r²SCAN run on ThP2C (R-3m) finished: V/N = 17.0 Å³ per atom
PBE+D3(BJ) run on Mo2Se3Te (P-3m1) finished: ρ = 7.405 g/cm3, mean distance to the closest neighbouring atom = 2.563 Å, lattice constant a = 3.331 Å, unit cell dimension c = 25.96 Å
LDA run on Mg1 Mn2 S4 (No. 227), -4.5% uniaxial strain along [110], other dimensions held finished: density of states within about 0.4 eV of the Fermi energy = 0.622 states/eV per atom, spin polarisation near the Fermi level = -88.16 %, max. atomic spin moment ms = 1.928 μ_B, E(ε) − E(0) = 16.63 meV atom⁻¹, uniaxial tensile stress (negative in compression) = -7.147 GPa
r²SCAN run on Hf1 N5 Ti2 V2 (No. 166), +1.6% uniaxial strain along [0001] finished: mean transverse normal strain = -0.490 %